Calculated properties

At the r2SCAN level, MgZrHg2 (P4/mmm) shows a Zr 4d orbital occupancy per atom of 3.5, a zirconium 4d band centre (filled states only, Fermi level at zero) of -1.60 eV, a Hg 5d orbital occupancy per atom of 9.9 and a mercury 5d band centre (filled states only, Fermi level at zero) of -7.94 eV.
At the r2SCAN level, Sr3Rh7Si2 (R-3m, no. 166) shows a Rh 4d orbital occupancy per atom of 8.5, a rhodium 4d band centre (filled states only, Fermi level at zero) of -2.30 eV, a Si 3p orbital occupancy per atom of 2.6 and a silicon 3p band centre (filled states only, Fermi level at zero) of -4.28 eV.
According to r2SCAN, Li4Tl3Sn (I4/mmm, no. 139) has a Sn 5p orbital occupancy per atom of 3.1 and a tin 5p band centre (filled states only, Fermi level at zero) of -2.07 eV.
At the r2SCAN level, Au2PdSn (P4/mmm, no. 123) shows a Sn 5p orbital occupancy per atom of 2.8 and a tin 5p band centre (filled states only, Fermi level at zero) of -4.28 eV.
According to r2SCAN, Ti4CuGaC2 (P-6m2, no. 187) has a Ga 4p orbital occupancy per atom of 2.3, a gallium 4p band centre (filled states only, Fermi level at zero) of -2.54 eV, a C 2p orbital occupancy per atom of 3.4 and a carbon 2p band centre (filled states only, Fermi level at zero) of -3.48 eV.
According to r2SCAN+rVV10, C3H4N4O2 (P21/c) has a C 2p orbital occupancy per atom of 2.4, a band center ε_2p − E_VBM of occupied C states of -5.06 eV, a H 1s orbital occupancy per atom of 0.5, a band center ε_1s − E_VBM of occupied H states of -5.91 eV, an O 2p orbital occupancy per atom of 4.7 and a band center ε_2p − E_VBM of occupied O states of -3.08 eV.
According to r2SCAN, Fe4Co2GeSi (P-4m2) has a Fe 3d orbital occupancy per atom of 6.9, an iron 3d band centre (filled states only, Fermi level at zero) of -2.55 eV, a Co 3d orbital occupancy per atom of 8.0, a cobalt 3d band centre (filled states only, Fermi level at zero) of -2.30 eV, a Ge 4s orbital occupancy per atom of 1.4 and a germanium 4s band centre (filled states only, Fermi level at zero) of -10.27 eV.
At the r2SCAN+rVV10 level, CH3ClN4O4 (P21/c, no. 14) shows a Cl 3p orbital occupancy per atom of 1.4, a band center ε_3p − E_VBM of occupied Cl states of -7.00 eV, an O 2p orbital occupancy per atom of 4.7 and a band center ε_2p − E_VBM of occupied O states of -2.50 eV.